Computed values

Task: estimate the WC result for Al2As2Sr [R-3m].
Answer: enthalpy of formation -0.67 eV/atom

Task: estimate the HSE06 result for AlIn3N5Sc [Imm2].
Answer: bulk modulus K 156 GPa

Q: What does PBEsol give for AlAsHf2Ni2 [I-42d] (-1% [001] uniaxial strain)?
A: The V/N is 16.4 Å³/atom.

In the lab, unstrained Cu3AsS4 (phase not stated) shows a band gap of 1.24 eV (298 K).
Q: What does HSE06 give for Cu3AsS4 [P-43m] (+2% uniaxial strain along [001])?
A: The theoretical band gap is 0.00 eV.

Task: estimate the PBEsol+D3(BJ) result for AgC2S2O6F6 [P-1].
Answer: density of states within about 0.4 eV of the Fermi energy 0.142 states/eV per atom

Q: What does r2SCAN give for C6Cu3FeN6 [P-31m] (biaxially strained by -1.5% in the (11-20) plane)?
A: The half-trace of the in-plane stress tensor (compression negative) is -0.281 GPa.

Q: What does GAM give for Fe5GaIn2 [P4/mmm] (at 10 GPa)?
A: The density of states within about 0.4 eV of the Fermi energy is 0.842 states/eV per atom, the degree of spin polarisation around E_F is -63.21 % and the maximum atom-resolved spin moment is 2.924 μB.

Task: estimate the HSE06 result for AsBa2Bi2Ca2PZn2 [Cm] (at the lattice parameters of Ba2Ca2Cd2AsPBi2).
Answer: theoretical band gap 0.71 eV

Task: estimate the PET-OMat-S (machine-learned potential) result for Ag2As2BaCa [P-3m1].
Answer: V/N 25.5 Å³/atom

Q: What does PBEsol give for O5Pr2S2Zr2 [I4/mmm] (at 2.5 GPa)?
A: The unit cell dimension a is 3.936 Å, the cell parameter along the c axis is 23.73 Å, the ρ_calc is 5.497 g/cm³, the ⟨d_NN⟩ is 2.254 Å, the distance from sulfur to the closest atom in its first coordination shell is 2.845 Å and the maximum first-shell S–neighbour separation r_max is 3.460 Å.

Task: estimate the r2SCAN+rVV10 result for Pd4In [Imma].
Answer: V/N 15.8 Å³/atom

Task: estimate the HSE06 result for PdPtSi2 [P4/mmm].
Answer: density of states within about 0.2 eV of the Fermi energy 0.274 states/eV per atom and average band velocity magnitude at E_F 10.85 10⁵ m/s

Q: What does r2SCAN give for LaY4 [Cmmm]?
A: The ρ_calc is 4.814 g/cm³, the ⟨d_NN⟩ is 3.419 Å, the unit cell dimension a is 5.571 Å, the lattice parameter b is 17.05 Å, the cell parameter along the c axis is 3.592 Å and the min. NN distance for Y is 3.235 Å.

Measurements on unstrained Ge3Ru2 (tetragonal (high-temperature), P-4c2) find a band gap of 0.34 eV (high-temperature phase, from resistivity, resistivity vs temperature).
Task: estimate the HSE06 result for Ge3Ru2 [R-3c] (biaxially strained by +1% in the (10-10) plane).
Answer: theoretical minimum direct band gap 1.062 eV, energy difference ΔE with respect to the unstrained lattice 2.896 meV/atom and half-trace of the in-plane stress tensor (compression negative) 2.794 GPa

Q: What does PET-MAD-S 1.6+D3(BJ) (machine-learned potential) give for AsBrCa3Cl2 [P4/mmm]?
A: The minimum optical phonon frequency ω_min at the Γ point (imaginary modes negative) is 36.32 cm-1.

Task: estimate the mBJ result for CdHgZn3Se5 [Imm2] (+2% biaxial strain in the (001) plane).
Answer: m_h* (harmonic average over directions) 0.403 m0

Task: estimate the r2SCAN result for AgF5Mg2 [Cmcm] (biaxially strained by -2% in the (001) plane).
Answer: V/N 12.1 Å³/atom

Task: estimate the PBEsol result for AlGaNi2Sr [I-4m2].
Answer: enthalpy of formation -0.34 eV/atom

Q: What does rVV10 give for Nb2Se8TaW [Pmm2] (remark: without LO-TO splitting)?
A: The highest phonon wavenumber at q = 0 (without LO–TO splitting) is 281 cm-1.

Task: estimate the r2SCAN result for CaCoF5 [C2/m] ((001) plane strained biaxially by -3%, remaining dimensions unchanged) (remark: doubtful: a control may not isolate what it is meant to, or may not be quite as described).
Answer: ⟨d_NN⟩ 1.917 Å and distance from cobalt to the closest atom in its first coordination shell 1.833 Å

Task: estimate the HSE06 result for ordered Sn0.5Ge0.5Se2 [P-42c].
Answer: theoretical minimum direct band gap 1.226 eV and m_h* (harmonic average over directions) 0.366 m0

Task: estimate the PBEsol result for Co4RuZr [F-43m] (biaxially strained by +2% in the (001) plane).
Answer: total magnetic moment per atom 1.07 μ_B/atom

Task: estimate the LDA result for Hf8PdRu3 [P4/mmm].
Answer: density of states within about 0.4 eV of the Fermi energy 0.944 states/eV per atom

Task: estimate the LDA result for Hf3Sn [P63/mmc].
Answer: density of states within about 0.2 eV of the Fermi energy 0.744 states/eV per atom